{"compound": "CoSbZr₂", "space_group": "P2₁/m", "method": "DFT-PBEsol", "DOS near E_F (about ±0.2 eV) [states/eV per atom]": 0.766, "G_Hill [GPa]": 60.03, "Hill-averaged Young's modulus [GPa]": 156.4, "VRH Poisson's ratio": 0.303, "speed of sound (longitudinal, polycrystalline) [km/s]": 5.199, "transverse sound velocity v_t of the polycrystalline aggregate [km/s]": 2.764}
{"compound": "Fe5RhNi2", "space_group": "I4/mmm", "method": "MACE-MPA-0 (machine-learned potential)", "C44 [GPa]": 97.18, "VRH Poisson's ratio": 0.339, "speed of sound (longitudinal, polycrystalline) [km/s]": 5.218, "transverse sound velocity v_t of the polycrystalline aggregate [km/s]": 2.576, "Debye temperature Θ_D from the average sound velocity [K]": 375.1}